DFT results

We ran r2SCAN+rVV10 on Ag2Ga2Te3Se (C2, no. 5) (temperature: 450) and found that its lattice thermal conductivity in its best direction at 450 K by the Boltzmann equation in r2SCAN is 0.71 W/(m K), its mean lattice thermal conductivity with one isotope of each element at 450 K by the Boltzmann equation in r2SCAN is 0.68 W/(m K), its share of the heat-carrying phonons' scattering that is by four-phonon collisions at 450 K by the Boltzmann equation in r2SCAN is 33.0 %, its free path beyond which half of the heat is carried at 450 K by the Boltzmann equation in r2SCAN is 11.4 nm, its lattice thermal conductivity along a at 450 K by the Boltzmann equation in r2SCAN is 0.67 W/(m K) and its lattice thermal conductivity along b at 450 K by the Boltzmann equation in r2SCAN is 0.69 W/(m K).